silver iridium oxide (Ag2IrO5) (C2/c); DFT (r2SCAN); ⟨ε_2^inter⟩ (800–2500 nm) 32
Y5Sb4Se (I4/mmm); r2SCAN+rVV10; ⟨ε_2^inter⟩ (800–2500 nm) 5.0